Crystal & Space group & System & Method & Remark & Work function [eV] \\
\hline
Ag5Se2S & Imm2 & (100) surface, 8.8 Å film & HSE06 & doubtful: the cells may differ in a second way, such as a distortion that only some of them made, so their differences needn't come from the stated change & 5.6 \\
Zr$_2$Ni$_3$CuGa$_2$ intermetallic & #156 & (11$\bar{2}$0) slab, t$_{film}$ = 10.2 Å & PBEsol & - & 4.4 \\